Computed values

ScCoSr2AsO3 (No. 129) by r2SCAN meta-GGA => pressure coefficient of the highest-frequency mode 4.7 cm-1/GPa, mode Grüneisen parameter γ(ω_max) 0.70, minimum of −∂ln ωi/∂ln V over modes with ωi ≥ 50 cm-1 0.29, K 99 GPa
C49 HfSi2 (No. 63) by r2SCAN meta-GGA => pressure coefficient of the highest-frequency mode 4.2 cm-1/GPa, mode Grüneisen parameter γ(ω_max) 1.21, minimum of −∂ln ωi/∂ln V over modes with ωi ≥ 50 cm-1 1.08, K 132 GPa
olivine-type Ca2GeS4 by r²SCAN+rVV10 => pressure coefficient of the highest-frequency mode 7.0 cm-1/GPa, mode Grüneisen parameter γ(ω_max) 0.77, minimum of −∂ln ωi/∂ln V over modes with ωi ≥ 50 cm-1 -1.9, K 45 GPa
antiperovskite Mn3ZnN (Pm-3m) by r2SCAN meta-GGA => pressure coefficient of the highest-frequency mode 7.2 cm-1/GPa, mode Grüneisen parameter γ(ω_max) 1.53, minimum of −∂ln ωi/∂ln V over modes with ωi ≥ 50 cm-1 0.95, K 132 GPa
HgAg2SiTe4 (No. 121) by r²SCAN+rVV10 => pressure coefficient of the highest-frequency mode 8.3 cm-1/GPa, mode Grüneisen parameter γ(ω_max) 1.14, minimum of −∂ln ωi/∂ln V over modes with ωi ≥ 50 cm-1 -0.2, K 48 GPa
orthorhombic TiY2O5 (No. 62) by r2SCAN meta-GGA => pressure coefficient of the highest-frequency mode 4.1 cm-1/GPa, mode Grüneisen parameter γ(ω_max) 0.70, minimum of −∂ln ωi/∂ln V over modes with ωi ≥ 50 cm-1 -1.2, K 147 GPa
AuCaAs (No. 194) by r2SCAN meta-GGA => pressure coefficient of the highest-frequency mode 5.7 cm-1/GPa, mode Grüneisen parameter γ(ω_max) 1.55, minimum of −∂ln ωi/∂ln V over modes with ωi ≥ 50 cm-1 0.8, K 62 GPa
leiteite ZnAs2O4 by r²SCAN+rVV10 => pressure coefficient of the highest-frequency mode 7.5 cm-1/GPa, mode Grüneisen parameter γ(ω_max) 0.36, minimum of −∂ln ωi/∂ln V over modes with ωi ≥ 50 cm-1 -0.9, K 39 GPa
Cu2PO4F (No. 15) by r2SCAN meta-GGA => pressure coefficient of the highest-frequency mode 5.1 cm-1/GPa, mode Grüneisen parameter γ(ω_max) 0.58, K 130 GPa
Ta3Se4 (No. 176) by r2SCAN meta-GGA => pressure coefficient of the highest-frequency mode 2.0 cm-1/GPa, mode Grüneisen parameter γ(ω_max) 0.60, minimum of −∂ln ωi/∂ln V over modes with ωi ≥ 50 cm-1 0.38, K 79 GPa
ordered CdTe0.75Se0.25 (No. 160) by r²SCAN+rVV10 => pressure coefficient of the highest-frequency mode 5.4 cm-1/GPa, mode Grüneisen parameter γ(ω_max) 1.30, minimum of −∂ln ωi/∂ln V over modes with ωi ≥ 50 cm-1 0.6, K 45 GPa
MnMg4O5 (No. 12) by r²SCAN+U => pressure coefficient of the highest-frequency mode 3.6 cm-1/GPa, mode Grüneisen parameter γ(ω_max) 1.01, minimum of −∂ln ωi/∂ln V over modes with ωi ≥ 50 cm-1 0.88, K 165 GPa